compound	space group	system	theory	remark	¹⁹³Ir isotropic hyperfine coupling constant A_iso [MHz]
monoclinic Ga2O3	-	substitutional Ir on the Ga site, charge +2, spin 1, on the Ga site with 6 O at a mean 2.00 Å, about Cs symmetry, nucleus: Ir with 6 O at 1.91 to 2.01 Å, part of the defect and with the most spin	PBEsol on HSE06 geometries	transition-metal guests' couplings missed their lab check; much of the isotropic part may be the PAW potential's error; the PAW potential made test molecules' isotropic parts too large; the orbital term is left out, and may be large; the isotropic part lacks core polarization	-46.5
4H-SiC	P63mc, No. 186	substitutional Ir on the Si site, 4H polytype, charge 0, spin 1/2, on the hexagonal site of Si, about Cs symmetry, nucleus: Ir with 4 C at 1.99 to 2.05 Å, part of the defect and with the most spin	PBEsol on HSE06 geometries	transition-metal guests' couplings missed their lab check; much of the isotropic part may be the PAW potential's error; the PAW potential made test molecules' isotropic parts too large; the orbital term is left out, and may be large; the isotropic part lacks core polarization	-12.5
β-Si3N4	P63/m	interstitial Ir, charge 0, spin 1/2, about C1 symmetry, nucleus: Ir with 3 N at 2.23 to 2.43 Å and 1 Si at 2.34 Å, part of the defect and with the most spin	PBEsol on HSE06 geometries	transition-metal guests' couplings missed their lab check; much of the isotropic part may be the PAW potential's error; the PAW potential made test molecules' isotropic parts too large; the orbital term is left out, and may be large; the isotropic part lacks core polarization	175
monoclinic HfO2	-	substitutional Ir on the Hf site, charge 0, spin 1/2, about C1 symmetry, nucleus: Ir with 6 O at 1.94 to 2.13 Å, part of the defect and with the most spin	DD-PBE0 on HSE06 geometries	transition-metal guests' couplings missed their lab check; much of the isotropic part may be the PAW potential's error; the PAW potential made test molecules' isotropic parts too large; the orbital term is left out, and may be large; the isotropic part lacks core polarization	-62.2
alpha-Al2O3	R-3c	Ir on Al's site, charge +1, spin 1/2, about C3 symmetry, nucleus: Ir with 6 O at 1.97 to 1.99 Å, part of the defect and with the most spin	hybrid DFT (HSE06)	transition-metal guests' couplings missed their lab check; much of the isotropic part may be the PAW potential's error; the PAW potential made test molecules' isotropic parts too large; the orbital term is left out, and may be large; the isotropic part lacks core polarization; in a test radical the isotropic part was over 25% off the all-electron value	-75.8